{"formula": "elementary step AlCl₃* → AlCl₂* + Cl* on CoAl(110) (Al/Co termination, Co precoverage 17.6 nm⁻²)", "case": "surface cell area 0.91 nm²", "xc": "harmonic transition-state theory on RPBE//rev-vdW-DF2", "remark": "may include the slab's own magnetism; an adsorbed state may be short-lived; it may split as it lands; no saddle was found on the path; may be too fast, as any rise to the separated fragments isn't counted; further bonds break past the saddle", "decadic logarithm of the forward rate coefficient in s⁻¹ at 200 °C": 10.2, "decadic logarithm of the forward rate coefficient in s⁻¹ at 300 °C": 10.8, "decadic logarithm of the forward rate coefficient in s⁻¹ at 400 °C": 11.3}
{"formula": "the reaction cyclo[CCHCHCHCHCH]* → CHCHCHCHCHC* on Al/Ru-terminated RuAl(110)", "xc": "harmonic transition-state theory on rev-vdW-DF2", "remark": "this method missed its lab check on barriers", "decadic logarithm of the forward rate coefficient in s⁻¹ at 200 °C": 7.5, "decadic logarithm of the forward rate coefficient in s⁻¹ at 300 °C": 8.5, "decadic logarithm of the forward rate coefficient in s⁻¹ at 400 °C": 9.2, "common logarithm of the rate constant of the back reaction in s⁻¹ at 300 °C": 7.4}
{"formula": "loss of one Cl atom from adsorbed MoCl₅ to the Mo(110) surface, leaving MoCl₄* and Cl*, at a silicon precoverage of 10.7 atoms per nm²", "case": "surface cell area 1.12 nm²", "xc": "harmonic transition-state theory on r2SCAN+rVV10//rev-vdW-DF2", "remark": "the same calculation in rev-vdW-DF2 missed its lab check on clean surfaces' barriers; an adsorbed state may be short-lived; it may split as it lands; no saddle, as the path falls straight to the products; may be too fast, as any rise to the separated fragments isn't counted", "decadic logarithm of the forward rate coefficient in s⁻¹ at 200 °C": 8.4, "decadic logarithm of the forward rate coefficient in s⁻¹ at 300 °C": 9.1, "decadic logarithm of the forward rate coefficient in s⁻¹ at 400 °C": 9.6}
{"formula": "RuO₄* → RuO₃* + O* step on CsCl-type RuSi(110) with Ru/Si termination and 16.5 Ru atoms nm⁻² of precoverage", "case": "surface cell area 0.97 nm²", "xc": "harmonic transition-state theory on rev-vdW-DF2", "remark": "this method missed its lab check on clean surfaces' barriers; the surface itself rearranges; it may split as it lands; the program warned about an electronic state; may be too fast, as any rise to the separated fragments isn't counted", "decadic logarithm of the forward rate coefficient in s⁻¹ at 200 °C": 10.8, "decadic logarithm of the forward rate coefficient in s⁻¹ at 300 °C": 11.2, "decadic logarithm of the forward rate coefficient in s⁻¹ at 400 °C": 11.4}
{"formula": "elementary reaction MoOCl₄(ads) + SiI₃(ads) → MoOCl₃(ads) + SiClI₃(ads) on Mo/Si-terminated tetr-MoSi₂(110)", "xc": "harmonic transition-state theory on RPBE//rev-vdW-DF2", "remark": "close to its periodic image, so may depend on the cell's size", "log10 of the forward rate coefficient in s⁻¹ per surface site at 200 °C, for unit coverages of the reactants": -2.1, "log10 of the forward rate coefficient in s⁻¹ per surface site at 300 °C, for unit coverages of the reactants": 0.3, "log10 of the forward rate coefficient in s⁻¹ per surface site at 400 °C, for unit coverages of the reactants": 2.0, "log10 of the reverse rate coefficient in s⁻¹ per surface site at 300 °C, for unit coverages of the reacting species": -0.6}
{"formula": "reaction Sc(Me-amd)Cp2* → Sc(cyclo[CCHCHCHCH])(Me-amd)(Cp)* + H* on Al/Sc-terminated Al3Sc(111) precovered with 2.0 (Cp) per nm²", "case": "2.03 nm² cell, Me-amd: N,N'-dimethylacetamidinate", "xc": "harmonic transition-state theory on r2SCAN+rVV10//rev-vdW-DF2", "remark": "the same calculation in rev-vdW-DF2 missed its lab check on clean surfaces' barriers; may be too fast, as any rise to the separated fragments isn't counted", "decadic logarithm of the forward rate coefficient in s⁻¹ at 200 °C": -0.6, "decadic logarithm of the forward rate coefficient in s⁻¹ at 300 °C": 1.6, "decadic logarithm of the forward rate coefficient in s⁻¹ at 400 °C": 3.1}
{"formula": "Hf(NH₃)F₂(a) → Hf(NH₃)F(a) + F(a) on HfN(100)-Hf/N", "xc": "harmonic transition-state theory on optB88-vdW//rev-vdW-DF2", "remark": "the same calculation in rev-vdW-DF2 missed its lab check on barriers", "decadic logarithm of the forward rate coefficient in s⁻¹ at 200 °C": -1.9, "decadic logarithm of the forward rate coefficient in s⁻¹ at 300 °C": 0.4, "decadic logarithm of the forward rate coefficient in s⁻¹ at 400 °C": 2.0, "log10 of the reverse rate coefficient in s⁻¹ per surface site at 300 °C, for unit coverages of the reacting species": 8.3}
{"formula": "reaction of adsorbed WCl₆ with adsorbed BH₂ to form adsorbed WCl₅ and BH₂Cl on W(110)", "xc": "harmonic transition-state theory on rev-vdW-DF2", "remark": "this method missed its lab check on barriers; only an estimate, as no saddle converged; further bonds break past the saddle", "log10 of the forward rate coefficient in s⁻¹ per surface site at 200 °C, for unit coverages of the reactants": 12.0, "log10 of the forward rate coefficient in s⁻¹ per surface site at 300 °C, for unit coverages of the reactants": 12.1, "log10 of the forward rate coefficient in s⁻¹ per surface site at 400 °C, for unit coverages of the reactants": 12.2, "log10 of the reverse rate coefficient in s⁻¹ per surface site at 300 °C, for unit coverages of the reacting species": -13.7}
{"formula": "CH₂NHC(a) → CHNHC(a) + H(a) on CoSi₂(110)-Co/Si", "xc": "harmonic transition-state theory on optB88-vdW//rev-vdW-DF2", "remark": "the same calculation in rev-vdW-DF2 missed its lab check on barriers", "decadic logarithm of the forward rate coefficient in s⁻¹ at 200 °C": 7.7, "decadic logarithm of the forward rate coefficient in s⁻¹ at 300 °C": 8.7, "decadic logarithm of the forward rate coefficient in s⁻¹ at 400 °C": 9.3, "log10 of the reverse rate coefficient in s⁻¹ per surface site at 300 °C, for unit coverages of the reacting species": 8.9}
{"formula": "reaction Ru(cymene)(tmm)* → Ru(tmm)* + cymene* on Ru(0001) precovered with 1.9 tmm per nm²", "case": "1.59 nm² cell, cymene: p-cymene, tmm: trimethylenemethane", "xc": "harmonic transition-state theory on rev-vdW-DF2", "remark": "this method missed its lab check on clean surfaces' barriers; DFT didn't follow the whole path; may be too fast, as any rise to the separated fragments isn't counted", "decadic logarithm of the forward rate coefficient in s⁻¹ at 200 °C": -1.6, "decadic logarithm of the forward rate coefficient in s⁻¹ at 300 °C": 1.1, "decadic logarithm of the forward rate coefficient in s⁻¹ at 400 °C": 2.9, "common logarithm of the reaction probability per surface collision from the gas phase at 300 °C, layer blocking not included": -8.7}
{"formula": "the reaction N2O* → NO* + N* on Ir(111) precovered with 7.8 CO per nm²", "case": "1.03 nm² cell", "xc": "harmonic transition-state theory on RPBE//rev-vdW-DF2", "remark": "the layer rearranges into a higher form than its reference, and a lower one may exist; the barrier may be too high, as the path starts above the reactants' lowest state; the reactant is unbound in this method, so this means little", "decadic logarithm of the forward rate coefficient in s⁻¹ at 200 °C": 7.7, "decadic logarithm of the forward rate coefficient in s⁻¹ at 300 °C": 8.7, "decadic logarithm of the forward rate coefficient in s⁻¹ at 400 °C": 9.4}
{"formula": "surface reaction H₂O₂(ads) → OOH(ads) + H(ads) on Rh(111) precovered with 1.9 ethylcyclopentadienyl groups per nm²", "case": "surface cell area 1.57 nm²", "xc": "harmonic transition-state theory on optB88-vdW//rev-vdW-DF2", "remark": "the same calculation in rev-vdW-DF2 missed its lab check on clean surfaces' barriers; may be too fast, as any rise to the separated fragments isn't counted; a reactant or product has no intact minimum", "decadic logarithm of the forward rate coefficient in s⁻¹ at 200 °C": 8.9, "decadic logarithm of the forward rate coefficient in s⁻¹ at 300 °C": 9.6, "decadic logarithm of the forward rate coefficient in s⁻¹ at 400 °C": 10.0}
{"formula": "the reaction Cu(hfac)(vtms)* → Cu(CF3C(O)CC(CF3)O)(vtms)* + H* on Al-terminated θ-CuAl2(001) precovered with 1.6 CH3CH(CH2)CH3 per nm²", "case": "1.83 nm² cell, hfac: hexafluoroacetylacetonate, vtms: vinyltrimethylsilane, SiC5H12", "xc": "harmonic transition-state theory on optB88-vdW//rev-vdW-DF2", "remark": "the same calculation in rev-vdW-DF2 missed its lab check on clean surfaces' barriers; the layer has a lower arrangement that the search missed; may be too fast, as any rise to the separated fragments isn't counted", "decadic logarithm of the forward rate coefficient in s⁻¹ at 200 °C": -10.8, "decadic logarithm of the forward rate coefficient in s⁻¹ at 300 °C": -6.6, "decadic logarithm of the forward rate coefficient in s⁻¹ at 400 °C": -3.6, "common logarithm of the reaction probability per surface collision from the gas phase at 300 °C, layer blocking not included": 0.0}
{"formula": "reaction Ti(N(CH3)2)2Cl2* + Si* → Ti(N(CH3)2)2Cl* + SiCl* on Si-terminated C49-TiSi2(021) (axes a < c < b)", "xc": "harmonic transition-state theory on r2SCAN+rVV10//rev-vdW-DF2", "remark": "the same calculation in rev-vdW-DF2 missed its lab check on barriers", "log10 of the forward rate coefficient in s⁻¹ per surface site at 200 °C, for unit coverages of the reactants": 5.5, "log10 of the forward rate coefficient in s⁻¹ per surface site at 300 °C, for unit coverages of the reactants": 6.6, "log10 of the forward rate coefficient in s⁻¹ per surface site at 400 °C, for unit coverages of the reactants": 7.4, "log10 of the reverse rate coefficient in s⁻¹ per surface site at 300 °C, for unit coverages of the reacting species": 4.5}
{"formula": "dissociation of adsorbed TiI₄ into adsorbed TiI₃ and I on the H-covered, Al-terminated Al₃Ti(110) surface (17.1 H nm⁻²)", "case": "surface cell area 1.4 nm²", "xc": "harmonic transition-state theory on r2SCAN+rVV10//rev-vdW-DF2", "remark": "the same calculation in rev-vdW-DF2 missed its lab check on clean surfaces' barriers; the surface itself rearranges; the layer rearranges into a higher form than its reference, and a lower one may exist; an adsorbed state may be short-lived; it may split as it lands; the search may have missed a lower arrangement of the layer; may be too fast, as any rise to the separated fragments isn't counted", "decadic logarithm of the forward rate coefficient in s⁻¹ at 200 °C": 12.4, "decadic logarithm of the forward rate coefficient in s⁻¹ at 300 °C": 12.4, "decadic logarithm of the forward rate coefficient in s⁻¹ at 400 °C": 12.4}
{"formula": "reaction HfCp2* → Hf(Cp)* + (Cp)* on Si-terminated HfSi(210) (axes b < c < a)", "xc": "harmonic transition-state theory on optB88-vdW//rev-vdW-DF2", "remark": "the same calculation in rev-vdW-DF2 missed its lab check on barriers; DFT didn't follow the whole path", "decadic logarithm of the forward rate coefficient in s⁻¹ at 200 °C": 7.2, "decadic logarithm of the forward rate coefficient in s⁻¹ at 300 °C": 8.3, "decadic logarithm of the forward rate coefficient in s⁻¹ at 400 °C": 9.1, "log10 of the reverse rate coefficient in s⁻¹ per surface site at 300 °C, for unit coverages of the reacting species": 5.5}